Calculated properties

- gaseous SiCl2(OH)2, name: dichlorodihydroxysilane: G0W0@ωB97X-D3(BJ)//ωB97X-D3(BJ) (remark: not checked against measurements) binding energy of occupied level 12, counted from the highest, with levels of like energy grouped 20.3 eV, binding energy of occupied level 13, counted from the highest, with levels of like energy grouped 25.5 eV, binding energy of occupied level 14, counted from the highest, with levels of like energy grouped 26.1 eV, binding energy of occupied level 15, counted from the highest, with levels of like energy grouped 32.5 eV